PET-OMat-S (machine-learned potential) gives the ullmannite NiSSb (001) surface (t_film = 5.9 Å) a surface energy of 0.41 J/m².

HSE06 gives the (001) surface of CaPtGa2 in Cmcm (13.8 Å film) (remark: doubtful: it includes the strain energy of another functional's geometry) a surface energy of 1.14 J/m².

r2SCAN+D3(BJ) gives the LaPt3Sb (100) surface in I4mm (t_film = 6.2 Å) a surface energy of 1.40 J/m².

GGA-PBEsol gives the (001) surface of V4SbSe8 in F-43m (10.2 Å film) a surface energy of 0.28 J/m².